crystal & symmetry & system & method & result \\
\hline
Hg3CdMg2S6 & Cm & - & r²SCAN & hole mass (harmonic mean over directions) 0.308 m_e; highest zone-centre vibration of the computed cell 337.8 cm⁻¹; energy of mixing from CdHgS2 and MgHgS2 in the R3m structure -0.216 meV/atom \\
Bi3SbSeTe5 & Cm & two-dimensional crystal, layer count 1 & optB88-vdW & hole mass (harmonic mean over directions) 0.460 m_e \\
BeZn3S4 & P-43m & - & PBE+U & hole mass (harmonic mean over directions) 0.465 m_e; energy of mixing from BeS and ZnS in the F-43m structure 22.97 meV/atom \\
ordered In0.5Ga0.5Se0.5Te0.5 & R3m & - & r²SCAN & hole mass (harmonic mean over directions) 0.232 m_e \\